First-principles data

At the hybrid DFT (HSE06) level, a vacancy of La next to a vacancy of O in hexagonal La2O3 (P-3m1) (charge -2, spin 1/2, on the O site with 4 La at a mean 2.39 Å, about Cs symmetry, nucleus: La with 7 O at 2.37 to 2.73 Å, 6.17 Å from the atom with the most spin) (remark: the isotropic part lacks core polarization) shows a smallest-magnitude principal value of the ¹³⁹La hyperfine tensor of 18.0 MHz, a principal ¹³⁹La hyperfine coupling of second-largest magnitude of 18.3 MHz and a ¹³⁹La A-tensor principal component (largest in magnitude) of 24.1 MHz.